DFT results

AlCdAsSe (R3m, No. 160) by r2SCAN+D3(BJ) → V/N 25 Å3/atom